With r²SCAN+rVV10, we obtain for a vacant O site near the interface of SiO₂ on 4H-SiC (0001) and (000-1) (5.6 Å into the amorphous SiO2 from interface 2, the C face, (000-1), of 4H-SiC against SiO2, total charge 0, reaction: Si-Si + H2 → Si-H + H-Si) (remark: one path at one site in one model; not checked against measurements) a forward activation energy of 2.45 eV, an activation energy of the reverse reaction of 2.88 eV and an energy of reaction (final minus initial state) of -0.43 eV.
With RPBE, we obtain for an individual Rh atom on the (100) surface of Al (remark: the same calculation in r2SCAN+rVV10 missed its lab check on metal adatoms; the adatom is metastable, as it's lower once it enters or rearranges the surface; the adatom is partly embedded, or the surface buckles under it) an adsorption energy referenced to the isolated gas-phase atom (negative if bound) of -6.590 eV.
With r²SCAN-D4/SMD//B3LYP-D4, we obtain for the aqueous oxidation of the Si-H bond of SiH2(CH3)-H (a cluster model of hydrogen-rich SiC or SiCO) by H2O2 (etchant conc. 1 M, single-step oxidation, 3 added explicit H₂O) (remark: this method missed its lab check) an effective activation Gibbs energy at 25 °C (maximum rise above the lowest preceding minimum, reactants included) of 104.9 kJ/mol and a log10 k (Eyring, per bond, k in s⁻¹, 25 °C, 1 M etchant) of -5.6.
With rev-vdW-DF2//r²SCAN+rVV10, we obtain for the reaction O-H* + FeCp2 → O-Fe(C5H5)* + CpH (first ligand exchange) on SiO₂(101) surface (α-cristobalite) bearing 4.9 OH/nm² as single silanols (lateral cell area of 1.63 nm²) (remark: not checked against measurements; the path was followed in a higher electronic state) a reaction energy from separated reactants to adsorbed products, before desorption of 1.02 eV and an energy of desorption of the gaseous product of 1.03 eV.
Calculations on nickel incorporated on the titanium sublattice in rutile titania (M_tot = 1 μ_B at q = -1, M_tot = 2 μ_B at q = -2) with HSE06 hybrid DFT (remark: depends on the cell's size; the host also self-traps holes; such barriers missed their lab check, and real ones can be far lower) yield a classical hole capture barrier at charge -2 from the configuration coordinate diagram of 0.02 eV and a Marcus barrier for valence-band hole capture by the -2 charge state of 0.02 eV.
Calculations on the reaction HfI* + 3 F* → Hf vacancy + HfF3I(g) at a top Hf atom (originally bonded to 6 F) on amorphous form of HfOF₂ (A = 1.39 nm² per surface cell) with ωB97M-V//r²SCAN+rVV10 (remark: not checked against measurements; one site of one small amorphous model) yield a desorption energy (E_des) of the etch product of 2.95 eV.
With HSE06 ΔSCF on r²SCAN+rVV10 geometries, we obtain for a surface O atom (bonded to Ga, and to C of the adsorbate; 0.2 Å above the adsorbate-free surface's top heavy atom) beside intact adsorbed acetylacetone (enol) on bare (010)-oriented β-Ga₂O₃ surface (coverage = 0.73/nm2) (remark: its lab check passed, but had no case like this; the surface is metastable, as it has a lower form; at best metastable, as a reacted form is lower; a bond of the surface opens) an O 1s binding energy (referenced to the vacuum level of the adsorbate-free surface, calibrated to one measured line) of 536.66 eV and an O 1s core-level shift with respect to the substrate line of 0.37 eV.
With r2SCAN meta-GGA, we obtain for an arsenic–zinc defect pair (As_N–Zn_Ga) in gallium(III) nitride (charge +1, atom: Ga with 3 N at 1.91 to 1.94 Å and 1 As at 2.30 Å, 2.3 Å from the defect) (remark: the ground state's spin is unsure) a ground-state Bader charge of Ga of 1.42 e and a change in Ga Bader charge relative to the perfect crystal of -0.19 e.
With HISS, we obtain for a fluorine–hydrogen defect pair (Fᵢ–Hᵢ) in bixbyite indium sesquioxide (M_tot = 1 μ_B at q = +1, M_tot = 0 μ_B at q = 0) (remark: such barriers missed their lab check, and real ones can be far lower) a classical activation energy for electron capture at charge +1, from the CC diagram of 0.40 eV.
Calculations on Si-N bond scission by aqueous H₃PO₄ in SiF₃-NHSiH₃ (a model cluster for Si3N4) (associative attack at 1 molar etchant, with 4 more water molecules included explicitly) with r²SCAN-D4/SMD//B3LYP-D4 (remark: this method missed its lab check; in ωB97M-V/SMD it lies below a neighboring minimum, so is no barrier from that side) yield a TS4 Gibbs energy ΔG referenced to the separate reactants at 25 °C (transfer of hydrogen) of -40.9 kJ/mol.
Calculations on palladium incorporated on the silicon sublattice in 4H-carborundum (4H, hex. Si site, net charge +2, 1E+20 defects/cc, excl. free-carrier scattering) with HSE06 (partly with r²SCAN force constants) + T-matrix and Boltzmann transport (remark: the same calculation in r2SCAN missed its lab check on dopants that give free carriers; the defect's scattering is probably a little low; from a small supercell, whose images affect the defect strongly) yield a mode-averaged phonon-defect scattering rate at 2 THz with only the interatomic force constants (IFCs) perturbed of 0.17 ns⁻¹, a mode-averaged phonon-defect scattering rate at 3 THz with only the interatomic force constants (IFCs) perturbed of 0.87 ns⁻¹, a mode-averaged phonon-defect scattering rate at 4 THz with only the interatomic force constants (IFCs) perturbed of 3.0 ns⁻¹, a mode-averaged phonon-defect scattering rate at 6 THz with only the interatomic force constants (IFCs) perturbed of 31 ns⁻¹, a mode-averaged phonon-defect scattering rate at 8 THz with only the interatomic force constants (IFCs) perturbed of 140 ns⁻¹ and a mode-averaged phonon-defect scattering rate at 12 THz with only the interatomic force constants (IFCs) perturbed of 79 ns⁻¹.
Calculations on substitutional Pd at a site 4.0 Å below the Rh(110) surface with rev-vdW-DF2 (remark: this method missed its lab check on pure metals) yield an E_sub (Pd replacing Rh, solid Pd and Rh as references) of 0.28 eV and an E_segr from a like site at 5.2 Å depth to this site (negative if exothermic) of -0.01 eV.
With rev-vdW-DF2//r²SCAN+rVV10, we obtain for the reaction O-H* + SiH3(NiPr2) → O-SiH3* + HNiPr2 (first ligand exchange) on AlN(10-10), outermost Al atoms each bonded to one OH, outermost N atoms each bonded to one H (lateral cell area of 0.93 nm²) (remark: not checked against measurements) an adsorption energy of the reactant before it reacts (negative values mean binding) of -0.56 eV, an energy of the separated products relative to the separated reactants of -0.72 eV, a reaction energy from separated reactants to adsorbed products, before desorption of -1.29 eV and an energy of desorption of the gaseous product of 0.57 eV.
With LAK on r²SCAN geometries, we obtain for ZnTe (F-43m) with Sb on 1.56% of the Te sites (2.8×10²⁰ cm⁻³) (periodic array of neutral dopants, at the undoped r2SCAN+rVV10 lattice, no spin-orbit coupling) (remark: not checked against measurements; its carriers are neither clearly free nor bound) a ratio of doped to undoped valence-band velocity, folding-corrected, at the level for one hole per dopant of 0.85, a Bloch character retained by the unfolded valence band at the energy to which one hole per dopant would empty it of 67 %, a valence-band weight on Sb at the depth one hole per dopant would empty the band to of 14 % and a percentage of valence-band character on the replaced atom in the pristine host at the Fermi energy set by one hole per dopant of 1.3 %.
With r2SCAN meta-GGA, we obtain for a tin–vacancy defect pair (Sn_Hf–V_O) in monoclinic hafnium dioxide in P2₁/c (q = -2, 3-fold coordinated O site, host O–Hf bond lengths 2.04–2.14 Å) (remark: such values missed their lab check) an O 1s EB(defective) − EB(pristine) in the initial-state picture for an atom 2.3 Å from the defect centre of -0.41 eV, an O 1s EB(defective) − EB(pristine) in the initial-state picture for an atom 2.5 Å from the defect centre of -0.68 eV, an initial-state O 1s BE shift vs. pristine bulk (one atom at 2.8 Å from the defect center, lower-valued of 2 distinct environments there) of -0.92 eV, an initial-state chemical shift of the oxygen 1s binding energy, referenced to the perfect lattice, for the atom with the higher value of 2 distinct kinds lying 2.8 Å from the centre of the defect of -0.71 eV, an O 1s EB(defective) − EB(pristine) in the initial-state picture for an atom 2.9 Å from the defect centre of -0.17 eV and an O 1s ΔBE (initial state, defective minus perfect crystal, 2-atom average at 3.0 Å from the defect center) of -0.21 eV.
With rev-vdW-DF2, we obtain for SiMe3Cl adsorbed on bare tetragonal W2N(001), of the β-Mo2N type (coverage 0.68 per nm², reacted: split into SiCH3 (on W), 2 × CH3 (on W) and Cl (on W), 2 Si-C and 1 Si-Cl bonds opened) (remark: the same calculation in r2SCAN+rVV10 missed its lab check; the surface is metastable, as it has a lower form; other products may be lower) a ΔE_ads, reactive, from the gas phase (exothermic < 0) of -3.08 eV.